Simulation summary

Formula	Case	Method	Remark	top-contact Schottky barrier for electrons minus that of the stoichiometric contact [eV]
short-circuited Ir(111)/Hf0.5Zr0.5O2(111)/Ir(111) capacitor with the film in the ferroelectric Pca2_1 phase	6 cation planes thick, ordered alloy, fcc Ir strained to fit the film, abrupt single-domain model, polarization counted from cubic fluorite, with 1/2 O removed for each outermost cation at its top interface, polarized toward the top interface	r2SCAN+rVV10	not checked against measurements	-0.32
a shorted capacitor of polar (Pca21) Hf0.5Zr0.5O2 (001) between Ti-ended TiN(111) electrodes	8 cation planes thick, ordered alloy, rock-salt TiN strained to fit the film, abrupt single-domain model, polarization counted from cubic fluorite, with Ti in place of all the outermost cations at its top interface, polarized away from the top interface	PBEsol on r2SCAN+rVV10 geometries	not checked against measurements; the film became distorted at an interface; the reference film became distorted at an interface	0.34